PH₃ adsorbed on bare θ-TaN(0001), ending in Ta, intact molecule, surface coverage 1.12 nm^-2 by r2SCAN+rVV10 (remark: partly dissociated, with a bond stretched by over 18%; the surface is metastable, as it has a lower form; at best metastable, as a reacted form is lower in r2SCAN+rVV10) -> minimum P-Ta distance between adsorbate P and surface Ta 2.43 Å, minimum H-Ta distance between adsorbate H and surface Ta 1.90 Å, largest P-H bond length change upon adsorption 0.279 Å